Simulation summary

CsGeSbCl6 (space group P312, No. 149)
functional: mTASK
remark: doubtful
effective mass of electrons: 1.58 mₑ

ordered CsNaCdTe1.5Se0.5 (space group C2, No. 5)
functional: DFT-r2SCAN
effective mass of electrons: 0.21 mₑ

Pb2Sb2STe4 (space group R3m)
functional: DFT-r2SCAN
effective mass of electrons: 0.44 mₑ

ordered CoIrSb2Te0.5Se1.5 (space group P1, No. 1)
functional: vdW-DF
effective mass of electrons: 0.45 mₑ